Task: estimate the revPBE result for ordered Si0.5Ge0.5 (space group P63/mmc, No. 194).
Answer: density of electronic states g(E) within roughly 0.2 eV on either side of the Fermi level 0.341 states/eV per atom

Q: What does rev-vdW-DF2 give for ZnPbS2 (space group P4mm, No. 99) (under an applied pressure of 4 GPa) (remark: doubtful)?
A: The density of electronic states g(E) within roughly 0.2 eV on either side of the Fermi level is 0.139 states/eV per atom.

Q: What does PBEsol give for NiCuSn2 (space group Pmma)?
A: The density of electronic states g(E) within roughly 0.2 eV on either side of the Fermi level is 0.426 states/eV per atom.

Q: What does RPBE give for CaHfAs2 (space group R-3m, No. 166)?
A: The density of electronic states g(E) within roughly 0.2 eV on either side of the Fermi level is 0.151 states/eV per atom and the average vF is 6.243 10⁵ m/s.

Q: What does LDA give for LiRuSc2 (space group Fm-3m, No. 225)?
A: The density of electronic states g(E) within roughly 0.2 eV on either side of the Fermi level is 0.681 states/eV per atom and the average vF is 4.033 10⁵ m/s.

Task: estimate the LDA result for Co2Si (space group P63/mmc) (at 6 GPa).
Answer: density of electronic states g(E) within roughly 0.2 eV on either side of the Fermi level 0.842 states/eV per atom

Task: estimate the r2SCAN result for PbHg3SeTe3 (space group P4/mmm, No. 123) (under an applied pressure of 6 GPa).
Answer: density of electronic states g(E) within roughly 0.2 eV on either side of the Fermi level 0.335 states/eV per atom

Task: estimate the WC result for Ti2RuCu (space group P4/mmm).
Answer: density of electronic states g(E) within roughly 0.2 eV on either side of the Fermi level 0.962 states/eV per atom and average vF 2.640 10⁵ m/s